Formula & Case & Theory & Remark & Isotropic ³¹P hyperfine coupling a [MHz] & Axial ³¹P hyperfine coupling b (A∥ = a + 2b) [MHz] \\
\hline
3C-GaP & vacancy on the Ga sublattice neighboring a H interstitial defect (V_Ga–H_i), charge -1, spin 1/2, about Cs symmetry, nucleus: P with 3 Ga at 2.32 to 2.34 Å, 3.67 Å from the atom with the most spin, mean of 2 alike & HSE & the isotropic part lacks core polarization & 105 & 16.4 \\